DFT results

Sr2LaGaO5 in Fmmm, no. 69, V_O defect, Wyckoff 8e, x = 0.25, y = 0.25, z = 0 by r²SCAN with HSE06 band edges (remark: further charges may be stable) => E(2+/+) - E_VBM 3.43 eV, E_CBM - E(2+/+) 1.56 eV, E(+/0) - E_VBM 4.33 eV, E_CBM - E(+/0) 0.66 eV
Ba2PtZrO6 in Fm-3m, no. 225, N_O defect by DD-RSH-CAM => E(+/0) - E_VBM 1.74 eV, E_CBM - E(+/0) 2.55 eV, E(0/-) - E_VBM 2.34 eV, E_CBM - E(0/-) 1.95 eV
Ca3SiO in Pnma, Si vacancy by r²SCAN with HSE06 band edges (remark: further charges may be stable) => E(2+/+) - E_VBM 0.60 eV, E_CBM - E(2+/+) 0.01 eV, E(+/0) - E_VBM 0.61 eV, E_CBM - E(+/0) 0.00 eV
LiGaW2O8 in P2/c, no. 13, Tb_Li defect by r²SCAN with HSE06 band edges (remark: 4f levels left out) => E(2+/+) - E_VBM 3.59 eV, E_CBM - E(2+/+) 1.09 eV
ordered SrSe0.25S0.75 in C2/m, no. 12, S_i defect by r²SCAN+rVV10 with HSE06 band edges => E(+/0) - E_VBM 0.45 eV, E_CBM - E(+/0) 2.83 eV, E(0/2-) - E_VBM 3.04 eV, E_CBM - E(0/2-) 0.23 eV
BiTeI in P21/m, Sn on Bi's site by HSE06 => E(+/0) - E_VBM 0.56 eV, E_CBM - E(+/0) 1.17 eV, E(0/-) - E_VBM 0.71 eV, E_CBM - E(0/-) 1.02 eV
Ba6Sc2Al4O15 in P2/c, no. 13, V_O defect, Wyckoff position 4g (0.32, 0.18, 0.69) by HSE06 => E(2+/0) - E_VBM 3.52 eV, E_CBM - E(2+/0) 1.85 eV, E(0/-) - E_VBM 4.96 eV, E_CBM - E(0/-) 0.41 eV, E(-/2-) - E_VBM 5.16 eV, E_CBM - E(-/2-) 0.21 eV
ordered LiTa0.5Nb0.5O3 in R3, no. 146, V_O defect, Wyckoff site 9b, x = 0.05, y = 0.34, z = 0.78 by HSE06 (remark: further charges may be stable) => E(2+/+) - E_VBM 4.30 eV, E_CBM - E(2+/+) 0.85 eV, E(+/0) - E_VBM 4.47 eV, E_CBM - E(+/0) 0.68 eV
HfOS in P213, no. 198, H_i defect by DD-RSH-CAM => E(+/-) - E_VBM 3.22 eV, E_CBM - E(+/-) 1.15 eV
monoclinic BiScO3, F_O defect, site (0.15, 0.03, 0.83), multiplicity 8, Wyckoff letter f by r²SCAN with HSE06 band edges => E(+/0) - E_VBM 3.49 eV, E_CBM - E(+/0) 0.40 eV
K2Au2SnS4 in P-1, no. 2, V_Au defect, lattice site 2i, frac. coords [0.47, 0.28, 0.18] by r²SCAN+rVV10 with HSE06 band edges => E(+/-) - E_VBM 0.84 eV, E_CBM - E(+/-) 1.82 eV
Na2CaZrSi2O7F2 in P21/c, interstitial H by r²SCAN with HSE06 band edges => E(+/-) - E_VBM 4.51 eV, E_CBM - E(+/-) 2.22 eV
Te2Se in P63mc, no. 186, Cl_Se defect by HSE06 => E(+/0) - E_VBM 0.80 eV, E_CBM - E(+/0) 0.00 eV
GeAsSe in Pnna, no. 52, O_Se defect by r²SCAN+rVV10 with HSE06 band edges (remark: further charges may be stable) => E(0/2-) - E_VBM 2.16 eV, E_CBM - E(0/2-) 0.11 eV
RuTe2 in Pa-3, no. 205, N_Te defect by r²SCAN with HSE06 band edges (remark: further charges may be stable) => E(3+/2+) - E_VBM 0.43 eV, E_CBM - E(3+/2+) 0.30 eV
TeO2 in Fdd2, Al on Te's site by r²SCAN with HSE06 band edges (remark: further charges may be stable) => E(-/3-) - E_VBM 3.43 eV, E_CBM - E(-/3-) 0.97 eV